DFT results

According to rMS-RPBEl, LiNaTe (P4/nmm) has a calculated band gap Eg of 2.85 eV.